crystal	space group	case	observed	method	remark	result
TaRu<sub>3</sub>	I4/mmm	-	-	LDA	-	density of states N(E) averaged over approximately E<sub>F</sub> ± 0.2 eV 1.062 states/eV per atom; mean Fermi velocity ⟨v<sub>F</sub>⟩ 4.285 10⁵ m/s
ZnSiN2	P-6m2	-	-	r2SCAN+rVV10	-	density of states N(E) averaged over approximately E<sub>F</sub> ± 0.2 eV 0.256 states/eV per atom; mean Fermi velocity ⟨v<sub>F</sub>⟩ 5.239 10⁵ m/s
body-centered cubic W	-	-	-	LAK	-	density of states N(E) averaged over approximately E<sub>F</sub> ± 0.2 eV 0.332 states/eV per atom; mean Fermi velocity ⟨v<sub>F</sub>⟩ 8.636 10⁵ m/s
Ti<sub>4</sub>SiC<sub>5</sub>	R3m	-	-	LAK	-	density of states N(E) averaged over approximately E<sub>F</sub> ± 0.2 eV 0.577 states/eV per atom
FeSb2O6	P-31m	-	-	PBEsol+SOC	-	density of states N(E) averaged over approximately E<sub>F</sub> ± 0.2 eV 0.485 states/eV per atom; highest spin moment of any atom 3.661 μ_B; largest magnitude of the atomic orbital moment μ<sub>L</sub> 0.132 μ_B
InB<sub>3</sub>P<sub>3</sub>As	Cm	pressure: 4 GPa	-	LDA	-	density of states N(E) averaged over approximately E<sub>F</sub> ± 0.2 eV 0.059 states/eV per atom
Cu3Se2	R32	at 4 GPa	-	LDA	-	density of states N(E) averaged over approximately E<sub>F</sub> ± 0.2 eV 0.819 states/eV per atom
NbNi2	Immm	+1.2% shear strain between [001] and [100]	-	SOGGA	-	density of states N(E) averaged over approximately E<sub>F</sub> ± 0.2 eV 0.722 states/eV per atom; mean Fermi velocity ⟨v<sub>F</sub>⟩ 3.974 10⁵ m/s; energy relative to the unstrained structure 0.297 meV per atom; τ<sub>shear</sub> 0.627 GPa
BaCd<sub>3</sub>O<sub>4</sub>	Cmmm	-	-	PBEsol	-	density of states N(E) averaged over approximately E<sub>F</sub> ± 0.2 eV 0.137 states/eV per atom
CrMoN<sub>2</sub>	P-3m1	-	-	PBEsol	-	density of states N(E) averaged over approximately E<sub>F</sub> ± 0.2 eV 0.651 states/eV per atom; mean Fermi velocity ⟨v<sub>F</sub>⟩ 4.508 10⁵ m/s
Nb<sub>3</sub>MoRu<sub>2</sub>	P4/mmm	[001] axis strained by +1.5%, remaining dimensions unchanged	-	MS0	doubtful: the k-mesh, or the interpolation on it, may be too coarse	density of states N(E) averaged over approximately E<sub>F</sub> ± 0.2 eV 0.704 states/eV per atom
Ru<sub>3</sub>Ga	Pm-3m	-	-	r2SCAN	-	density of states N(E) averaged over approximately E<sub>F</sub> ± 0.2 eV 1.411 states/eV per atom; mean Fermi velocity ⟨v<sub>F</sub>⟩ 2.871 10⁵ m/s; shear modulus (VRH average) 50.18 GPa; VRH-averaged elastic modulus E 141.5 GPa; elastic stiffness coefficient c<sub>11</sub> 298.3 GPa; elastic stiffness coefficient c<sub>12</sub> 243.7 GPa
Nb<sub>5</sub>Ga<sub>2</sub>C<sub>3</sub>	R-3m	lattice parameters set to V<sub>5</sub>Ga<sub>2</sub>C<sub>3</sub> values	-	r2SCAN	-	density of states N(E) averaged over approximately E<sub>F</sub> ± 0.2 eV 0.201 states/eV per atom
Sc<sub>3</sub>Rh<sub>2</sub>Pt	P4/mmm	-3% isotropic strain within the (001) plane	-	v2-sregTM	doubtful: the k-mesh, or the interpolation on it, may be too coarse	density of states N(E) averaged over approximately E<sub>F</sub> ± 0.2 eV 0.401 states/eV per atom
ZrPt6Ag	P4/mmm	+2.4% biaxial strain in the (001) plane	-	PBEsol	-	density of states N(E) averaged over approximately E<sub>F</sub> ± 0.2 eV 0.916 states/eV per atom; energy relative to the unstrained structure 14.05 meV per atom; direction-averaged in-plane stress σ<sub>ip</sub> (positive for tension) 5.624 GPa
SnRe2S5Te	P3m1	-	-	r2SCAN+D3(BJ)	-	density of states N(E) averaged over approximately E<sub>F</sub> ± 0.2 eV 0.551 states/eV per atom
WNi<sub>7</sub>	P-6m2	-1.5% [1-100] uniaxial strain	-	SOGGA11	-	density of states N(E) averaged over approximately E<sub>F</sub> ± 0.2 eV 1.242 states/eV per atom; energy relative to the unstrained structure 1.828 meV per atom; uniaxial stress (tension positive) -3.263 GPa
ordered PbGe<sub>0.75</sub>Sn<sub>0.25</sub>	Cmm2	+1% isotropic strain within the (100) plane	-	HSE06	-	density of states N(E) averaged over approximately E<sub>F</sub> ± 0.2 eV 0.205 states/eV per atom
MgLiP	P4/nmm	-	-	PBEsol	-	density of states N(E) averaged over approximately E<sub>F</sub> ± 0.2 eV 0.077 states/eV per atom; shear modulus (VRH average) 47.65 GPa; VRH-averaged elastic modulus E 113.1 GPa; elastic stiffness coefficient c<sub>11</sub> 142.5 GPa; elastic stiffness coefficient c<sub>12</sub> 14.98 GPa; elastic stiffness coefficient c<sub>13</sub> 28.29 GPa
CoNi<sub>2</sub>Se<sub>4</sub>	C2/m	+1% isotropic strain within the (010) plane	-	r2SCAN	-	density of states N(E) averaged over approximately E<sub>F</sub> ± 0.2 eV 0.581 states/eV per atom; energy relative to the unstrained structure 1.329 meV per atom; direction-averaged in-plane stress σ<sub>ip</sub> (positive for tension) 1.409 GPa
MnCu<sub>5</sub>As	P4/mmm	-	-	LDA	-	density of states N(E) averaged over approximately E<sub>F</sub> ± 0.2 eV 0.578 states/eV per atom; spin polarization near the Fermi level -30.49 %; highest spin moment of any atom 3.500 μ_B
Pd<sub>5</sub>Au	P4/mmm	-	-	vdW-DF-cx	-	density of states N(E) averaged over approximately E<sub>F</sub> ± 0.2 eV 1.717 states/eV per atom
β-Sn	I4<sub>1</sub>/amd	-1.2% [001] uniaxial strain	-	SCAN	-	density of states N(E) averaged over approximately E<sub>F</sub> ± 0.2 eV 0.455 states/eV per atom; mean Fermi velocity ⟨v<sub>F</sub>⟩ 13.33 10⁵ m/s
Ge<sub>2</sub>TeSe<sub>6</sub>	C2/m	-0.8% isotropic strain within the (010) plane	-	HSE06	-	density of states N(E) averaged over approximately E<sub>F</sub> ± 0.2 eV 0.078 states/eV per atom
Zn<sub>2</sub>Pb<sub>2</sub>AsP<sub>2</sub>Sb	P1	-	-	r2SCAN	-	density of states N(E) averaged over approximately E<sub>F</sub> ± 0.2 eV 0.034 states/eV per atom
PtZrSe3Te	Pm	-	-	rev-vdW-DF2	-	density of states N(E) averaged over approximately E<sub>F</sub> ± 0.2 eV 0.220 states/eV per atom
Ni<sub>2</sub>InCuSn<sub>4</sub>	P-3m1	lattice parameters set to Ni<sub>2</sub>PdCuSn<sub>4</sub> values	-	AM05	-	density of states N(E) averaged over approximately E<sub>F</sub> ± 0.2 eV 0.390 states/eV per atom
C40 TiSi<sub>2</sub>	-	pressure: 3 GPa	-	HLE17	-	density of states N(E) averaged over approximately E<sub>F</sub> ± 0.2 eV 0.433 states/eV per atom
CoNiS3	R-3	-	-	optB88-vdW	-	density of states N(E) averaged over approximately E<sub>F</sub> ± 0.2 eV 0.763 states/eV per atom
LaFeO<sub>3</sub>	Pm-3m	-	LaFeO3 (Pnma): ordered moment = 4.6 μB (for Fe)	PBEsol	-	density of states N(E) averaged over approximately E<sub>F</sub> ± 0.2 eV 0.503 states/eV per atom; spin polarization near the Fermi level -65.62 %; highest spin moment of any atom 2.366 μ_B
Ni<sub>5</sub>Si	P-62m	-	-	vdW-DF3-opt2	-	density of states N(E) averaged over approximately E<sub>F</sub> ± 0.2 eV 1.212 states/eV per atom
Y<sub>2</sub>Pd<sub>6</sub>Al	C2/m	-	-	SG4	-	density of states N(E) averaged over approximately E<sub>F</sub> ± 0.2 eV 0.351 states/eV per atom